DFT results

When gaseous AlCl2(NiPr2) is calculated with PBE0-D3(BJ), the dipole moment is 2.77 D, the HOMO energy is -6.72 eV, the computed HOMO-LUMO gap is 5.97 eV, the zero-point energy is 522.4 kJ/mol, the standard entropy at 298 K is 481 J/(mol K) and the harmonic wavenumber of the strongest infrared band is 597 cm-1.
We ran ωB97M-V//ωB97X-D3(BJ) on the gas-phase fragmentation reaction [B(SH)2]⁺ → [SH]⁺ + B(SH) (remark: not checked against measurements) and found that its dissociation energy at 0 K is 6.92 eV.
When the exchange reaction AlCl3(g) + Si2H6(g) → AlHCl2(g) + SiH3SiH2Cl(g) is calculated with transition-state theory with Eckart tunneling on ωB97M-V//ωB97X-D3(BJ) (remark: not checked against measurements), the log10 of the reaction probability per collision (100 °C, high-pressure limit) is -13.8, the log10 of the reaction probability per collision (200 °C, high-pressure limit) is -11.9, the log10 of the reaction probability per collision (300 °C, high-pressure limit) is -10.7 and the log10 of the reaction probability per collision (400 °C, high-pressure limit) is -9.8.
We ran r2SCAN meta-GGA on an O atom (bonded to 2 Ga and 1 Zn; 3.00 Å from the defect) at an O vacancy holding one H (charge +1; as H on metal; the missing O was bonded to 2 Ga and 2 Zn; nearest metals Zn at 1.8 Å, Zn at 2.0 Å, Ga at 2.5 Å, Zn at 3.0 Å and Ga at 3.0 Å) in gallium zinc oxide (amorphous, 1 Ga per 1 Zn) (remark: such values missed their lab check; a learned potential made the glass) and found that its quadrupole coupling C_Q of ¹⁷O is 4.59 MHz and its field-gradient asymmetry η is 0.15.
When the gas-phase dissociative ionization e⁻ + GaMe2(nPr) → GaMe(nPr)⁺ + CH3 + 2 e⁻ is calculated with r²SCAN-D4//ωB97X-D3(BJ) (remark: not checked against measurements), the thermochemical threshold energy at 0 K is 8.79 eV.
We ran r²SCAN+rVV10 on the reaction Ga(CH3)2* → GaCH3* + CH3* (decomposition of an adsorbed fragment; the group's CH3 moves to a surface Ga atom that is bonded to its site, and its Ga atom bonds to a surface As atom that is two bonds from its site) at two bonded surface atoms (Ga-CH3 and As-Ga(CH3)2) on otherwise adsorbate-free GaAs(110) surface (1.35 nm² slab cell) (remark: not checked against measurements) and found that its reaction energy is 0.26 eV.
When the etch step *ZnF2 + HF(g) → *ZnF2-F + H (on 1 O) (HF splitting its H-F bond) on fluorinated ZnO(10-10) in the wurtzite structure, 11.9×10¹⁴ F/cm² (lateral cell area of 1.34 nm²) is calculated with ωB97M-V//r²SCAN+rVV10 (remark: not checked against measurements; the surface is metastable, as it has a lower form), the adsorption energy before reaction (negative if bound) is -0.54 eV and the reaction energy (from the separated reactants to the product) is -0.80 eV.
We ran rev-vdW-DF2 on the band of the scissor of NH2 bonded to Hf (one mode per cell) at the reacting site after the step O-HfCl3* + NH3 → O-HfCl2(NH2)* + HCl (earlier: HfCl4 binds at O-H and loses Cl as HCl) on α-cristobalite SiO2(101) with 4.9 single silanols per nm² (1.6 nm² cell) (remark: such values missed their lab check in r2SCAN+rVV10; the product may have lower forms) and found that its harmonic wavenumber is 1493 cm-1.
We ran PW6B95-D3(BJ) on a saddle from the learned potential OrbMol-v2 on the protolytic elimination of HBr from TiBr4 + HCOOH to form Ti(HCOO)Br3 in the gas phase (remark: not checked against measurements; DFT didn't confirm this saddle) and found that its transition-state electronic energy relative to the separated reactants (singlet path) is 27.6 kJ/mol.
When the gas-phase reaction Si(OSiMe3)4 → Si(OSiMe3)3 + OSiMe3 is calculated with a collision-limit estimate on ωB97M-V//PBE0-D3(BJ) (remark: not checked against measurements), the log10 of an upper bound on the high-pressure rate constant in s⁻¹ (200 °C) is -47.7, the log10 of an upper bound on the high-pressure rate constant in s⁻¹ (300 °C) is -35.8 and the log10 of an upper bound on the high-pressure rate constant in s⁻¹ (400 °C) is -27.5.
We ran rev-vdW-DF2 on CH3CH2CH2 on Si/Ti-terminated Ti5Si3(0001) (remark: this method missed its lab check; the program warned about an electronic state) and found that its formation energy (against CH4(g) and H2(g)) is 0.30 eV.
When cyclo[CH(CH2CH3)CH2CH2CH2CH2] adsorbed on Ru(10-15) is calculated with r²SCAN+rVV10//rev-vdW-DF2 (remark: the same calculation in rev-vdW-DF2 missed its lab check on binding energies), the harmonic free energy of adsorption at 10 Pa (200 °C) is -0.14 eV, the harmonic free energy of adsorption at 10 Pa (300 °C) is 0.13 eV and the harmonic free energy of adsorption at 10 Pa (400 °C) is 0.39 eV.
When the gas-phase dissociative ionization e⁻ + SrCp → Sr + Cp⁺ + 2 e⁻ is calculated with CCSD(T)//ωB97X-D3(BJ) (remark: not checked against measurements), the thermochemical threshold energy at 0 K is 11.37 eV.
We ran HSE06-D3(BJ)//r²SCAN+rVV10 on the reaction In (adatom) + Al (top layer) → In (top layer) + Al (adatom) (incorporation of an adatom) on clean AlAs(110) (1.36 nm² cell) (remark: not checked against measurements) and found that its incorporation energy (negative if favourable) is 0.95 eV.
When the electron-induced cleavage of a free CF3OCHF2 molecule into neutral CHF2O, the CF3⁺ fragment ion and 2 outgoing electrons (parent molecule: difluoromethyl trifluoromethyl ether) is calculated with ωB97M-V//ωB97X-D3(BJ), the thermochemical threshold energy at 0 K is 13.38 eV.
We ran r²SCAN+rVV10 on HfCl4 adsorbed on a full inhibitor layer of bis(dimethylamino)dimethylsilane (bound by SiMe2(NMe2)2 + H* → SiC4H12N* + C2H7N; 1.9 per nm²), less one molecule per cell, on disordered RuO2 layer on Ru(0001), with 3.8 OH per nm² (a model of ruthenium's native oxide) (lateral cell area: 1.57 nm²) (remark: not checked against measurements; one patch of a glass that a learned potential made) and found that its molecular adsorption energy (negative if bound) is -2.09 eV.
We ran ωB97M(2)//PBE0-D3(BJ) on the gas-phase reaction SnF2Cl2 → SnFCl2 + F and found that its bond dissociation enthalpy at 298 K is 454.4 kJ/mol.
We ran LAK on r²SCAN geometries on an O atom (bonded to 1 In and 2 Ga; 2.94 Å from the defect) at an O vacancy holding one H (charge -1; as H on metal; the missing O was bonded to 2 In and 2 Zn; nearest metals In at 2.1 Å, Zn at 2.2 Å, Zn at 2.3 Å, In at 2.4 Å and In at 2.8 Å) in amorphous In-Ga-Zn oxide (In:Ga:Zn = 4:2:3) (remark: such values missed their lab check; a learned potential made the glass; it may ionize in a larger cell; metals trap two of the electrons, and in HSE06 such forms are almost never as stable as charge +1) and found that its quadrupole coupling C_Q of ¹⁷O is 5.80 MHz.
We ran transition-state theory on HSE06-D3(BJ)//r²SCAN+rVV10 on the reaction O-H* + Ru(chd)(CO)3 → O-Ru(CO)3(chd·H)* (Ru(chd)(CO)3 = tricarbonyl(1,3-cyclohexadiene)ruthenium) on Cu2O(100) with 5.6 bridging OH per nm² (a model of copper's native oxide) (1.43 nm² cell, gas at 10 Pa) (remark: r2SCAN+rVV10 missed its lab check on sticking probabilities; a lower path may exist; with estimated vibrations) and found that its log10 of the rate constant of the reaction from the adsorbed state in s⁻¹ (250 °C) is -4.7.
When the aqueous equilibrium [VOF2(H2O)3] + F⁻ ⇌ [VOF3(H2O)]⁻ + 2 H2O is calculated with PBE0-D3(BJ)/SMD//B3LYP-D4 with no outer waters (remark: the same calculation in ωB97M-V/SMD missed its lab check; the method's mean absolute error on like measurements is 8.8 log units), the log10 of the binding constant at 25 °C is 18.6.
We ran r2SCAN meta-GGA on an In atom (bonded to 6 O at 2.06 to 2.51 Å) in amorphous In-Ga-Zn oxide (In:Ga:Zn = 3:1:1) (defect-free, quenched sample 2) (remark: such values missed their lab check, which had only other elements; a learned potential made the glass) and found that its quadrupole coupling C_Q of ¹¹⁵In is -288 MHz and its field-gradient asymmetry η is 0.38.
We ran r²SCAN-D4//ωB97X-D3(BJ) on gas-phase negative ion formation via e⁻ + ZrCl2(NH2) → ZrCl(NH2) + Cl⁻ (remark: not checked against measurements; a ground state's spin is unsure) and found that its thermochemical threshold energy at 0 K is 1.87 eV.
We ran ωB97M-V//r²SCAN+rVV10 on the reaction Zr(CO)* + 4 F* → Zr vacancy + ZrF4(CO)(g) at a top Zr atom (originally bonded to already come out onto the surface, 6.4 Å from its site, and has 6 F) on m-ZrO2(-111) fluorinated to 18.0 F per nm² (1.33 nm² supercell with the surface rebuilt) (remark: not checked against measurements; a state may be metastable; the surface has many rebuilt forms, and lower ones may exist; the surface is metastable, as it has a lower form) and found that its desorption energy of the etch product is 2.81 eV.
When the gas-phase dissociative ionization e⁻ + Ge(allyl)Me3 → Ge(allyl)Me2⁺ + CH3 + 2 e⁻ is calculated with PBE0-D3(BJ)//ωB97X-D3(BJ) (remark: not checked against measurements), the thermochemical threshold energy at 0 K is 9.33 eV.
When an anatase cell of 8 TiO2 units with 1 of its titanium atoms replaced by zirconium (stress-free, space group P-42m, the ideal anatase cell's axes a ≤ b, single domain at 0 K and fixed strain) is calculated with DFT (PBEsol) (remark: the same calculation in r2SCAN+rVV10 missed its lab check), the permittivity between fields of ±1 MV/cm (along b) is 79.9, the polarization induced by 1 MV/cm (along b) is 6.99 μC/cm² and the energy density stored at 1 MV/cm (along b) is 3.23 J/cm³.
We ran r²SCAN+rVV10 on a freestanding (112)-oriented tetragonal HfO2 (P42/nmc) thin film with a thickness of 8 cation layers (orientation given for a 3.6 × 3.6 × 5.2 Å bulk cell, 1 × 2 nitrogen atoms replacing 1 × 3 oxygen atoms per 36 Å² cell on each face) (remark: not checked against measurements; the film left that phase as it relaxed, and what it became depends on the search; the k-mesh can miss a band edge) and found that its ionisation energy (face with the higher vacuum level) is 5.50 eV, its ionisation energy (face with the lower vacuum level) is 5.47 eV, its electron affinity (face with the higher vacuum level) is 1.40 eV, its electron affinity (face with the lower vacuum level) is 1.37 eV and its computed band gap (counting any surface states) is 4.1 eV.
When O2* → 2 O* on the Al-terminated (100) surface of RuAl is calculated with optB88-vdW//rev-vdW-DF2 (remark: not checked against measurements), the reaction energy (each species adsorbed separately) is -3.77 eV.
When the second intermediate in the aqueous cleavage of the Si-O bond of SiF2-O in the ring SiF2O(SiH2O)2 (a cluster model of strained SiO2) by F⁻ (3 further explicit waters, etchant at 1 mol/L, associative path; at this point: adduct) is calculated with B3LYP-D4/C-PCM, the Si-O distance (bond to the leaving group) is 1.763 Å.
When a surface W atom (bonded to 10 W, and to C and Ru of the adsorbate; level with the adsorbate-free surface's top heavy atom) beside intact adsorbed RuCp2 on bare W(110) (coverage 0.88 per nm²) is calculated with r²SCAN+rVV10 (remark: partly dissociated, with a bond stretched by over 18%), the shortest bond length W-W is 2.66 Å, the longest bond length W-W is 3.33 Å, the bond length W-C (to the adsorbate) is 2.49 Å and the bond length W-Ru (to the adsorbate) is 2.66 Å.
When the reaction cyclo[CH(SiCl2)CHCHCHCH]* → cyclo[CH(SiCl)CHCHCHCH]* + Cl* on Si-terminated ZrSi2(021) (axes c < a < b) is calculated with harmonic transition-state theory on r²SCAN+rVV10//rev-vdW-DF2 (remark: the same calculation in rev-vdW-DF2 missed its lab check on barriers), the log10 of the forward rate constant in s⁻¹ (200 °C) is 3.3, the log10 of the forward rate constant in s⁻¹ (300 °C) is 5.2, the log10 of the forward rate constant in s⁻¹ (400 °C) is 6.5 and the log10 of the backward rate constant in s⁻¹ (300 °C, per site at unit coverages) is -0.1.
When an O atom (neighbours Zn at 1.92 Å (which has 4 O), In at 2.07 Å (5 O), In at 2.10 Å (6 O), In at 2.42 Å (6 O); 1.86 Å from the defect) at an O vacancy (charge +2; the missing O was bonded to 3 In and 1 Zn; nearest metals Zn at 1.9 Å, In at 2.3 Å, In at 2.6 Å, In at 2.7 Å and In at 3.2 Å) in indium zinc oxide (amorphous, 2 In per 1 Zn) is calculated with r²SCAN ΔSCF (remark: not checked against measurements; a learned potential made the glass; without the cell's charged background, about 0.2 eV higher per unit of positive charge), the core-level O 1s binding-energy shift (relative to its element's mean in the defect-free film) is 0.77 eV.
When an isolated Ne⁰–Sr⁰ atom pair (most stable electronic state found) is calculated with scalar-relativistic r²SCAN, the energy of the next electron configuration found above the lowest (0.25 Å apart) is 0.56 eV, the energy of the next electron configuration found above the lowest (0.3 Å apart) is 0.59 eV, the energy of the next electron configuration found above the lowest (0.35 Å apart) is 0.85 eV, the energy of the next electron configuration found above the lowest (0.4 Å apart) is 0.84 eV, the energy of the next electron configuration found above the lowest (0.45 Å apart) is 0.83 eV and the energy of the next electron configuration found above the lowest (0.5 Å apart) is 0.82 eV.